First-principles data

Q: What does r2SCAN give for Fe (Fm-3m) (+3.6% shear strain between [001] and [110])?
A: The electronic density of states near the Fermi level (within about 0.2 eV) is 0.769 states/eV per atom, the Fermi-surface average of vF is 4.049 10⁵ m/s, the spin polarisation near the Fermi level is -65.86 %, the highest spin magnetic moment among all atomic sites is 2.537 Bohr magnetons and the elastic strain energy is 296.5 meV per atom.
In experiments on unstrained Fe (γ, Fm-3m), the ordered moment is 0.7 μB (for Fe, neutron diffraction).

Task: estimate the rev-vdW-DF2 result for Al2Cd2Te5 (#164).
Answer: formation energy per atom -0.33 eV atom⁻¹

Q: What does HSE06 give for lead molybdate (PbMoO4) (#88) (16 GPa)?
A: The electron band mass is 0.88 mₑ.

Task: estimate the HSE06 result for Ba2O6SnTi (#123).
Answer: calculated energy band gap 3.25 eV

Task: estimate the PBEsol result for Al3As4Ga (#160) (-2% equibiaxial strain in (0001)).
Answer: frequency of the lowest Γ-point optical mode (negative values denote imaginary frequencies) 52.85 cm-1, direction-averaged optical dielectric constant 10.31 and directionally averaged long-wavelength refractive index 3.211
When Al0.75Ga0.25As (alloy, F-43m) is measured, the refractive index is 3.027 (film, at 1550 nm, m-line grating coupling).

Q: What does LDA give for C28H30O2S2 (#2)?
A: The harmonic mean of the directional hole effective masses is 2.740 mₑ.

Task: estimate the PET-OMat-S (machine-learned potential) result for C7Si2Ti2W3 (#160).
Answer: frequency of the lowest Γ-point optical mode (negative values denote imaginary frequencies) 28.36 cm-1

Q: What does SOGGA give for Mo4Nb3Ta3W4 (#38) (ordered Amm2 structure with 33% unlike-atom pairs)?
A: The electronic density of states near the Fermi level (within about 0.4 eV) is 0.639 states/eV per atom.

Task: estimate the MACE-MPA-0 (machine-learned potential) result for CdHg2MgTe4 (#156).
Answer: stiffness matrix element C44 10.64 GPa, Poisson's ratio (Hill) 0.333, aggregate compressional wave velocity VP 2.882 km s⁻¹, transverse wave speed cT in a polycrystalline solid 1.444 km s⁻¹ and Debye temperature ΘD from the average sound velocity 145.4 K

Task: estimate the HSE06+D3(BJ) result for Ge2S2SeTe (#6) (remark: doubtful: it includes the strain energy of another functional's geometry).
Answer: formation energy per atom -0.15 eV atom⁻¹

Task: estimate the r2SCAN result for Co2NiPd6 (#69) (+1.5% equibiaxial strain in (001)).
Answer: lattice parameter a 3.894 angstrom, unit-cell edge length b 11.40 angstrom, c-axis lattice parameter 11.31 angstrom, crystal density 10.78 g/cm^3, nearest-neighbor distance averaged over all atoms 2.604 angstrom and minimum first-shell distance around Pd 2.599 angstrom

Task: estimate the EAM (force field) result for Co3Pt2Fe3 (R-3m).
Answer: bulk modulus B0 248 GPa